DFT results

Cl$_{6}$Ga$_{3}$Sb (space group P2$_{1}$) was studied in DFT-HSE06, where its calculated E$_{g}$^dir equals 3.99 eV. Within DFT-r2SCAN, the (010) surface of Nb11Mo6ReO48 (space group P1) is found to have a specific surface energy of 0.56 J/m².